Formula & Method & Shortest La-N distance, centre to ligand [angstrom] & Upper end of the range of central La to ligand N distances [angstrom] & IAO net atomic charge on the central lanthanum atom [e] & QTAIM atomic charge q(La) at the central atom [e] & M···M distance (M = central atom) [angstrom] \\
\hline
gaseous [La(NHMe)3]2 & PBE0-D3(BJ) & 2.273 & 2.534 & 1.15 & 2.05 & 3.896 \\